Within r2SCAN, V3W5 (space group Im-3m, no. 229) (under biaxial strain of +0.75% in the (110) plane) is found to have a D_calc of 14.89 g/cm^3, a mean nearest-neighbor separation of 2.675 Å, a shortest W–X distance (X in the first shell) of 2.675 Å, a d_max from W to its first coordination shell of 2.701 Å and a strain perpendicular to the (110) plane of -0.719 %. W2Nb2CN3 (space group Amm2, no. 38) was studied in r2SCAN, where its D_calc equals 11.94 g/cm^3, its mean nearest-neighbor separation equals 2.196 Å, its lattice parameter a equals 2.846 Å, its b equals 5.847 Å, its cell parameter along the c axis equals 10.15 Å and its mean distance between the tungsten site and the 6 closest atoms equals 2.193 Å. Zr3WIn2C2 (space group P3m1, no. 156) was studied in r2SCAN, where its D_calc equals 8.557 g/cm^3, its mean nearest-neighbor separation equals 2.450 Å, its lattice parameter a equals 3.294 Å, its cell parameter along the c axis equals 14.69 Å and its mean distance between the tungsten site and the 3 closest atoms equals 2.169 Å. PtPd2Cd (space group P4/mmm) was studied in r2SCAN, where its D_calc equals 13.57 g/cm^3, its mean nearest-neighbor separation equals 2.798 Å, its lattice parameter a equals 4.074 Å, its cell parameter along the c axis equals 3.837 Å and its mean distance between the cadmium site and the 12 closest atoms equals 2.826 Å. Within r2SCAN, Ta10MoW (space group C2/m) is found to have a D_calc of 16.42 g/cm^3, a mean nearest-neighbor separation of 2.800 Å, a lattice parameter a of 5.710 Å, a b of 9.224 Å, a cell parameter along the c axis of 8.503 Å and a conventional unit cell angle β of 109.4 degrees. BeZnSe2 (space group Pmc21) was studied in r2SCAN, where its D_calc equals 4.854 g/cm^3, its mean nearest-neighbor separation equals 2.293 Å, its lattice parameter a equals 3.805 Å, its b equals 6.639 Å, its cell parameter along the c axis equals 6.293 Å and its minimum distance from Zn to any other atom equals 2.433 Å. Within r2SCAN, ordered AlP0.75Sb0.25 (space group I-42m, no. 121) is found to have a D_calc of 2.983 g/cm^3, a mean nearest-neighbor separation of 2.409 Å, a lattice parameter a of 5.648 Å, a cell parameter along the c axis of 11.26 Å and a mean distance between the aluminum site and the 4 closest atoms of 2.447 Å. CaPdZn6 (space group P4/mmm, no. 123) was studied in r2SCAN, where its D_calc equals 6.207 g/cm^3, its mean nearest-neighbor separation equals 2.597 Å, its lattice parameter a equals 4.243 Å, its cell parameter along the c axis equals 8.006 Å and its average Zn-site bond length (first coordination sphere) equals 2.716 Å. ordered Ta0.5Nb0.5Ru2Pt (space group I4/mmm, no. 139) was studied in r2SCAN, where its D_calc equals 15.02 g/cm^3, its mean nearest-neighbor separation equals 2.746 Å, its lattice parameter a equals 5.538 Å, its cell parameter along the c axis equals 7.699 Å and its mean distance between the platinum site and the 12 closest atoms equals 2.753 Å. When SnO2 (P42/mnm) is measured, the density is 6.95 g/cm³ (298 K). Within r2SCAN, rutile stannic oxide (space group P4_2/mnm, no. 136) is found to have a D_calc of 6.868 g/cm^3, a mean nearest-neighbor separation of 2.062 Å and an average bond length from Sn to its 6 closest atoms of 2.067 Å. NaAuC2 (space group P4/mmm) was studied in HSE06, where its D_calc equals 5.393 g/cm^3, its mean nearest-neighbor separation equals 1.804 Å, its lattice parameter a equals 3.797 Å, its cell parameter along the c axis equals 5.212 Å and its mean distance between the sodium site and the 8 closest atoms equals 2.755 Å. Cu2ZnPbS2Se2 (space group Fmm2, no. 42) was studied in r2SCAN, where its D_calc equals 5.803 g/cm^3, its mean nearest-neighbor separation equals 2.373 Å, its lattice parameter a equals 7.969 Å, its b equals 7.991 Å, its cell parameter along the c axis equals 11.18 Å and its mean distance between the lead site and the 4 closest atoms equals 2.669 Å. CdPt2Si2 (space group C2/m, no. 12) was studied in r2SCAN, where its D_calc equals 10.96 g/cm^3, its mean nearest-neighbor separation equals 2.516 Å, its lattice parameter a equals 5.545 Å, its b equals 6.849 Å, its cell parameter along the c axis equals 4.820 Å and its conventional unit cell angle β equals 112.3 degrees. YPt2Zn (space group I4/mmm) was studied in r2SCAN, where its D_calc equals 12.96 g/cm^3, its mean nearest-neighbor separation equals 2.874 Å, its lattice parameter a equals 4.237 Å, its cell parameter along the c axis equals 7.771 Å and its mean distance between the zinc site and the 12 closest atoms equals 2.915 Å. CaPdAuGa2 (space group I-4m2, no. 119) was studied in r2SCAN, where its D_calc equals 8.167 g/cm^3, its mean nearest-neighbor separation equals 2.690 Å, its lattice parameter a equals 4.422 Å, its cell parameter along the c axis equals 10.04 Å and its mean distance between the gold site and the 4 closest atoms equals 2.543 Å. Within r2SCAN, Ba2O2Te (space group C2/m, no. 12) is found to have a D_calc of 5.500 g/cm^3, a mean nearest-neighbor separation of 2.347 Å, a lattice parameter a of 8.150 Å, a b of 4.284 Å, a cell parameter along the c axis of 8.176 Å and a conventional unit cell angle β of 113.3 degrees.